Computed values

When RuO2 (P42/mnm) (rutile-type structure, in tension along [110], other stresses relaxed) is calculated with DFT (r2SCAN) (remark: run without spin, though a magnetic state lies lower at the highest stress; past the first instability in r2SCAN), the Ru-O bond length (most elongated bond of this type) under a tensile strain of 5% is 2.014 Å, the Ru-O bond length (most elongated bond of this type) under a tensile strain of 6.2% is 2.035 Å, the Ru-O bond length (most elongated bond of this type) under a tensile strain of 7.5% is 2.055 Å, the Ru-O bond length (most elongated bond of this type) under a tensile strain of 8.8% is 2.067 Å and the Ru-O bond length (most elongated bond of this type) under a tensile strain of 9.4% is 2.065 Å.